Simulation summary

crystal, theory, remark, reaction threshold energy from thermochemistry at 0 K [eV]
dissociative electron attachment to gas-phase SiHBr2 yielding SiBr2⁻ + H, ωB97M-V//ωB97X-D3(BJ), not checked against measurements, 0.54